DFT results

Q: What does r2SCAN on r2SCAN+rVV10 geometries give for an O atom (in C2H6GaO3; bonded to O and Ga, and to Ga of the surface) of the adsorbed product of the step O-GaMe2* + O3 → O-GaMe(OOOMe)* (earlier: GaMe3 binds at O-H and loses Me as CH4) on hydroxylated β-Ga2O3(010), with 5.8 terminal OH and 5.8 bridging OH per nm² (coverage 0.73 per nm²) (remark: the product may have lower forms)?
A: The Bader charge of O (ground state) is -0.68 e, the Bader charge of O (with the core hole, counting its charge) is -0.42 e and the adsorbate's gain of Bader electrons with the core hole (which overstates the charge transfer) is 0.24.

Q: What does r2SCAN on r2SCAN+rVV10 geometries give for a surface O atom (bonded to In, and to Ti of the adsorbate; 0.6 Å above the adsorbate-free surface's top heavy atom) beside the adsorbed product of the step O-H* + Ti(OiPr)4 → O-Ti(OiPr)3* + iPrOH on hydroxylated bixbyite In2O3(111), with 3.4 bridging OH per nm² (coverage 0.56 per nm²) (remark: the product may have lower forms)?
A: The Bader charge of O (ground state) is -1.11 e and the Bader charge of O (with the core hole, counting its charge) is -0.70 e.

Q: What does r2SCAN give for C on O's site next to Zr on Al's site in alpha-Al2O3 (R-3c) (charge -1)?
A: The Bader charge of O (one atom 3.1 Å from the defect's centre, the higher in value of 2 sorts there) is -1.62 e, the Bader charge of O (one atom 3.2 Å from the defect's centre) is -1.68 e, the Bader charge of O (one atom 3.3 Å from the defect's centre) is -1.68 e, the Bader charge of O (one atom 3.6 Å from the defect's centre) is -1.68 e and the Bader charge of O (one atom 3.8 Å from the defect's centre) is -1.68 e.

Q: What does r2SCAN give for the H-vacancy pair (H_i–V_O) in α-SnO (charge +1, atom: O with 4 Sn at 2.19 to 2.29 Å, 2.6 Å from the defect) (remark: the H fills the vacancy)?
A: The Bader charge of O (ground state) is -1.31 e and the change in the Bader charge of O (from the perfect crystal) is 0.01 e.